Calculated properties

diamond cubic Si (Fd-3m), Al on Si's site next to Al on Si's site, charge -1, spin 1/2, about D3d symmetry, nucleus: Si with 4 Si at 2.35 to 2.36 Å, 7.59 Å from the atom with the most spin, mean of 6 alike by DD-PBE0 on HSE06 geometries (remark: the isotropic part lacks core polarization) → ²⁹Si isotropic hyperfine coupling constant -2.45 MHz, anisotropic part b of the silicon-29 hyperfine interaction (where A∥ = a + 2b) -0.91 MHz